DFT results

With HSE06 on r2SCAN geometries, we obtain for a Zn atom (with a share of the trapped electrons; neighbours O at 1.99, 1.99 and 2.19 Å; nearest metal In at 2.55 Å; 1.61 Å from the defect) at an O vacancy holding one H (charge -1; as H on metal; the missing O was bonded to 3 In and 1 Zn; nearest metals Zn at 1.6 Å, In at 1.9 Å, In at 2.4 Å, In at 2.4 Å and Ga at 3.5 Å) in amorphous InGaZnO4 (a-InGaZnO4) (remark: such values missed their lab check; a learned potential made the glass; metals trap two of the electrons, and in HSE06 such forms are almost never as stable as charge +1) a quadrupole coupling C_Q of ⁶⁷Zn of 27.6 MHz and a field-gradient asymmetry η of 0.41.